DFT results

1. unsupported (-111) nanosheet comprising 6 cationic layers of m-Hf0.5Zr0.5O2 (P21/c), Hf and Zr in alternate planes, bare, 1 Ca on Hf sites and 1 O vacancy per 44 Å² cell, dopants in the outermost cation layer: one-shot HSE06 on r2SCAN+rVV10 orbitals and geometries (remark: not checked against measurements) solution energy per Ca, taking up rock-salt CaO and giving off monoclinic HfO2 -0.667 eV per Ca
2. unsupported (001) nanosheet comprising 6 cationic layers of m-HfO2 (P21/c), 2 × 1 lateral supercell, no passivation, Ca_Hf ×1 and V_O ×1 per 53 Å² cell, dopants in the mid-slab layers: LDA on r2SCAN+rVV10 geometries (remark: not checked against measurements) solution energy per Ca, taking up rock-salt CaO and giving off monoclinic HfO2 1.682 eV per Ca, unsigned change in vacuum-level step relative to the undoped film 0.26 eV